C8H6BrN3O2 (P-1), -1.2% biaxial strain in the (001) plane by HSE06+D3(BJ) → calculated band gap 3.87 eV
trigonal MoNbPtS6 (P3m1, No. 156) by hybrid DFT (HSE06) → calculated band gap 0.00 eV
tetragonal Fe6InSb (P4/mmm, No. 123), under biaxial strain of +3.6% in the (001) plane, other dimensions fixed by HSE12 → calculated band gap 0.00 eV
tetragonal N2SrZr (I-42d, No. 122), under 1.5 GPa pressure by r²SCAN-L → calculated band gap 2.44 eV
Pt3TeS3Se2 (P3m1), -3% biaxial strain in the (0001) plane by M06-SX (remark: doubtful) → calculated band gap 0.59 eV
HfVO4 (C2/m), +2.4% biaxial strain in the (001) plane, other dimensions held by hybrid DFT (HSE06) → calculated band gap 3.20 eV
Ag2As2S7 (C2/m) by TPSS → calculated band gap 0.00 eV
triclinic GeHg3O4 (P1, No. 1) by rev-vdW-DF2 → calculated band gap 1.68 eV